Within CCSD(T) with measured sublimation enthalpies, the reaction RuCl4(g) + 4 Al(CH3)3(g) → Ru(s) + 4 Al(CH3)2Cl(g) + 4 CH3(g) is found to have an enthalpy of reaction at 298 K of -1.05 eV.